Simulation summary

[r2SCAN meta-GGA] Sr2HfNbO6 (space group P4/mmm), at 9 GPa: density of states N(E) averaged over approximately EF ± 0.2 eV = 0.212 states/eV per atom